formula; case; theory; remark; result
pristine (111) facet of Rh; ordered monolayer of the amine C18H39N (R-NH2 → RNH2*, R = octadecyl), coverage 4.6 molecules nm⁻², 2 per surface cell; BEEF-vdW on rev-vdW-DF2 geometries; not checked against measurements; "per-molecule reaction energy ΔE_r (from the uncoated surface and gaseous reactant, ΔE_r < 0 favorable) -1.76 eV; work function of the unfunctionalized surface 5.36 eV"
pristine RuAl(110); ordered monolayer of the carboxylic acid C12H22O2 (R-COOH → RCOO* + ½ H2, R = undec-10-enyl), coverage 3.19 molecules nm⁻², 2 per surface cell; BEEF-vdW on rev-vdW-DF2 geometries; "not checked against measurements; r2SCAN+rVV10's magnetism here may be an artefact"; "per-molecule reaction energy ΔE_r (from the uncoated surface and gaseous reactant, ΔE_r < 0 favorable) -1.66 eV; work function of the unfunctionalized surface 4.91 eV"
pristine GaN(101̄0); ordered monolayer of the phosphonic acid C11H26NO3P (R-PO(OH)2 → RPO3H* + H*, R = 11-aminoundecyl, H* on a surface anion), coverage 3.04 molecules nm⁻², 1 per surface cell; r2SCAN+rVV10 on rev-vdW-DF2 geometries; "not checked against measurements; protons moved, so the layer isn't quite the equation's product"; per-molecule reaction energy ΔE_r (from the uncoated surface and gaseous reactant, ΔE_r < 0 favorable) -6.47 eV
pristine (111) facet of Pt; ordered monolayer of the carboxylic acid C13H23F3O2 (R-COOH → RCOO* + ½ H2, R = 12,12,12-trifluorododecyl), coverage 4.28 molecules nm⁻², 2 per surface cell; r2SCAN+rVV10 on rev-vdW-DF2 geometries; not checked against measurements; "per-molecule reaction energy ΔE_r (from the uncoated surface and gaseous reactant, ΔE_r < 0 favorable) -1.41 eV; work function of the unfunctionalized surface 5.84 eV"
pristine (111) facet of Ni; ordered monolayer of the thiol C10H5F17S (R-SH → RS* + ½ H2, R = 1H,1H,2H,2H-perfluorodecyl), coverage 2.75 molecules nm⁻², 1 per surface cell; BEEF-vdW on rev-vdW-DF2 geometries; not checked against measurements; "per-molecule reaction energy ΔE_r (from the uncoated surface and gaseous reactant, ΔE_r < 0 favorable) -2.12 eV; work function of the unfunctionalized surface 5.28 eV"
bare Ta(110); ordered monolayer of the carboxylic acid C5H10O2 (R-COOH → RCOO* + ½ H2, R = butyl), 5.21 molecules per nm², 2 per cell; BEEF-vdW on rev-vdW-DF2 geometries; "not checked against measurements; a carboxylate has bent over, and binds through its carbon too"; per-molecule reaction energy ΔE_r (from the uncoated surface and gaseous reactant, ΔE_r < 0 favorable) -2.86 eV
hydroxylated monoclinic HfO₂(001) with 7.6 bridging OH per nm²; ordered monolayer of the aminosilane C14H16F17NSi (O-H* + R-SiMe2(NMe2) → O-SiMe2R* + HNMe2, R = 1H,1H,2H,2H-perfluorodecyl), coverage 2.53 molecules nm⁻², 2 per surface cell; BEEF-vdW on rev-vdW-DF2 geometries; not checked against measurements; per-molecule reaction energy ΔE_r (from the uncoated surface and gaseous reactant, ΔE_r < 0 favorable) -1.28 eV
pristine (110) facet of Mo; ordered monolayer of the phosphonic acid C11H26NO3P (R-PO(OH)2 → RPO3H* + ½ H2, R = 11-aminoundecyl), coverage 3.58 molecules nm⁻², 1 per surface cell; optB88-vdW on rev-vdW-DF2 geometries; not checked against measurements; per-molecule reaction energy ΔE_r (from the uncoated surface and gaseous reactant, ΔE_r < 0 favorable) -4.12 eV
anatase-type TiO₂ with a clean exposed (101) plane; ordered monolayer of the alcohol C10H5F17O (R-OH → RO* + H*, R = 1H,1H,2H,2H-perfluorodecyl, H* on a surface anion), coverage 3.45 molecules nm⁻², 2 per surface cell; optB88-vdW on rev-vdW-DF2 geometries; "not checked against measurements; protons moved, so the layer isn't quite the equation's product"; per-molecule reaction energy ΔE_r (from the uncoated surface and gaseous reactant, ΔE_r < 0 favorable) -2.17 eV
bare θ-TaN(0001), ending in Ta; ordered monolayer of the amine C6H7N (R-NH2 → RNH2*, R = phenyl), 3.36 molecules per nm², 1 per cell; rev-vdW-DF2; "not checked against measurements; the uncoated surface has a lower, rebuilt form; a ring has leant over, and binds through its carbons"; "per-molecule reaction energy ΔE_r (from the uncoated surface and gaseous reactant, ΔE_r < 0 favorable) -3.01 eV; ΔE_rxn per unit area (vs uncoated surface + gas, negative if exothermic) -10.1 eV/nm²"
pristine (101̄0) surface of wurtzite ZnO; ordered monolayer of the carboxylic acid C12H22O2 (R-COOH → RCOO* + H*, R = undec-10-enyl, H* on a surface anion), coverage 2.98 molecules nm⁻², 1 per surface cell; optB88-vdW on rev-vdW-DF2 geometries; not checked against measurements; per-molecule reaction energy ΔE_r (from the uncoated surface and gaseous reactant, ΔE_r < 0 favorable) -3.57 eV
pristine RuO₂(110); ordered monolayer of the sulfonic acid C12H26O3S (R-SO3H → RSO3* + H*, R = dodecyl, H* on a surface anion), coverage 2.55 molecules nm⁻², 1 per surface cell; r2SCAN+rVV10 on rev-vdW-DF2 geometries; "not checked against measurements; r2SCAN+rVV10's magnetism here may be an artefact; without spin, though the layer may be magnetic"; per-molecule reaction energy ΔE_r (from the uncoated surface and gaseous reactant, ΔE_r < 0 favorable) -4.29 eV
clean α-Al₂O₃(11̄02) surface; ordered monolayer of the thiol C8H18S (R-SH → RS* + H*, R = octyl, H* on a surface anion), coverage 2.74 molecules nm⁻², 2 per surface cell; optB88-vdW on rev-vdW-DF2 geometries; not checked against measurements; per-molecule reaction energy ΔE_r (from the uncoated surface and gaseous reactant, ΔE_r < 0 favorable) -2.23 eV
hydroxylated α-quartz SiO₂(0001) (9.7 geminal silanols/nm²); ordered monolayer of the silanetriol C7H10O3Si (O-H* + R-Si(OH)3 → O-Si(OH)2R* + H2O, R = benzyl), coverage 4.87 molecules nm⁻², 2 per surface cell; rev-vdW-DF2; "not checked against measurements; the silanes aren't cross-linked; includes a rearrangement of the surface"; "per-molecule reaction energy ΔE_r (from the uncoated surface and gaseous reactant, ΔE_r < 0 favorable) -0.69 eV; ΔE_rxn per unit area (vs uncoated surface + gas, negative if exothermic) -3.4 eV/nm²"
pristine AlN(101̄0); ordered monolayer of the phosphonic acid C11H25O4P (R-PO(OH)2 → RPO3H* + H*, R = 11-hydroxyundecyl, H* on a surface anion), coverage 2.59 molecules nm⁻², 2 per surface cell; r2SCAN+rVV10 on rev-vdW-DF2 geometries; "not checked against measurements; protons moved, so the layer isn't quite the equation's product"; per-molecule reaction energy ΔE_r (from the uncoated surface and gaseous reactant, ΔE_r < 0 favorable) -7.80 eV
unpassivated (010) face of β-Ga₂O₃; ordered monolayer of the amine C10H6F17N (R-NH2 → RNH2*, R = 1H,1H,2H,2H-perfluorodecyl), coverage 2.91 molecules nm⁻², 2 per surface cell; rev-vdW-DF2; "not checked against measurements; the uncoated surface has a lower, rebuilt form"; "per-molecule reaction energy ΔE_r (from the uncoated surface and gaseous reactant, ΔE_r < 0 favorable) -2.37 eV; ΔE_rxn per unit area (vs uncoated surface + gas, negative if exothermic) -6.9 eV/nm²"
pristine (111) facet of Ag; ordered monolayer of the alkyne C6H10 (R-C≡CH → RCC* + ½ H2, R = butyl), coverage 4.63 molecules nm⁻², 1 per surface cell; BEEF-vdW on rev-vdW-DF2 geometries; not checked against measurements; "per-molecule reaction energy ΔE_r (from the uncoated surface and gaseous reactant, ΔE_r < 0 favorable) 0.08 eV; work function of the unfunctionalized surface 4.64 eV"
pristine (111) facet of Al; ordered monolayer of the carboxylic acid C9H18O2 (R-COOH → RCOO* + ½ H2, R = octyl), coverage 4.15 molecules nm⁻², 2 per surface cell; BEEF-vdW on rev-vdW-DF2 geometries; "not checked against measurements; a thicker slab binds a little more weakly"; per-molecule reaction energy ΔE_r (from the uncoated surface and gaseous reactant, ΔE_r < 0 favorable) -2.17 eV
bare Cu(100); ordered monolayer of the thiol C6HF5S (R-SH → RS* + ½ H2, R = pentafluorophenyl), 2.63 molecules per nm², 1 per cell; optB88-vdW on rev-vdW-DF2 geometries; "not checked against measurements; without the metal adatoms that real thiolates bind"; per-molecule reaction energy ΔE_r (from the uncoated surface and gaseous reactant, ΔE_r < 0 favorable) -1.68 eV
bare hexagonal La2O3(0001); ordered monolayer of the sulfonic acid C6H6O3S (R-SO3H → RSO3* + H*, R = phenyl, H* on a surface anion), 2.99 molecules per nm², 2 per cell; r2SCAN+rVV10 on rev-vdW-DF2 geometries; "not checked against measurements; includes a rearrangement of the surface"; per-molecule reaction energy ΔE_r (from the uncoated surface and gaseous reactant, ΔE_r < 0 favorable) -3.10 eV
pristine (0001) facet of Ru; ordered monolayer of the carboxylic acid C12H22O2 (R-COOH → RCOO* + ½ H2, R = undec-10-enyl), coverage 4.54 molecules nm⁻², 2 per surface cell; BEEF-vdW on rev-vdW-DF2 geometries; not checked against measurements; "per-molecule reaction energy ΔE_r (from the uncoated surface and gaseous reactant, ΔE_r < 0 favorable) -1.62 eV; work function of the unfunctionalized surface 5.23 eV"
pristine TiC(100); ordered monolayer of the amine C12H27N (R-NH2 → RNH2*, R = dodecyl), coverage 4.29 molecules nm⁻², 2 per surface cell; BEEF-vdW on rev-vdW-DF2 geometries; not checked against measurements; "per-molecule reaction energy ΔE_r (from the uncoated surface and gaseous reactant, ΔE_r < 0 favorable) -1.28 eV; work function of the unfunctionalized surface 4.65 eV"
pristine TiN(100); ordered monolayer of the carboxylic acid C7HF5O2 (R-COOH → RCOO* + ½ H2, R = pentafluorophenyl), coverage 2.8 molecules nm⁻², 1 per surface cell; optB88-vdW on rev-vdW-DF2 geometries; not checked against measurements; per-molecule reaction energy ΔE_r (from the uncoated surface and gaseous reactant, ΔE_r < 0 favorable) -2.95 eV
bare rutile GeO2(110); ordered monolayer of the sulfonic acid C8H18O3S (R-SO3H → RSO3* + H*, R = octyl, H* on a surface anion), 2.8 molecules per nm², 1 per cell; BEEF-vdW on rev-vdW-DF2 geometries; "not checked against measurements; sensitive to the slab's thickness"; per-molecule reaction energy ΔE_r (from the uncoated surface and gaseous reactant, ΔE_r < 0 favorable) -2.30 eV